Calculated properties

| formula | space group | system | theory | remark | E_form [eV] |
|---|---|---|---|---|---|
| Sr3LaFe4O12 | Im-3m | neutral La-on-Sr antisite, 40-atom cell, from the pure elements | PBEsol | - | -2.08 |
| Bi3BrO4 | P4/mmm | neutral vacancy on the Br sublattice, 32-atom cell, chemical potentials of the pure elements | vdW-DF2 | doubtful: it includes the strain energy of another functional's geometry | 2.98 |
| ScNi6P4 | P-6m2 | neutral Ni vacancy (4-fold site), 33-atom cell, from the pure elements | PBEsol | - | 1.07 |
| AlLiSe2 | Pna2_1 | neutral vacancy on the Se sublattice (site 2 of 2), 32-atom cell, chemical potentials of the pure elements | HSE06 | - | 3.55 |